Calculated properties

1. interstitially dissolved subsurface C in TiN(100), 1.4 C atoms/nm², lowest-energy site 2.15–4.3 Å below the surface: rev-vdW-DF2 (remark: a host atom moved far off its site) C height above the topmost atoms of the clean surface -2.08 Å, distance between C and the closest N atom 1.38 Å, distance between C and the closest Ti atom 2.13 Å, atoms-in-molecules (AIM) charge of carbon -0.80 e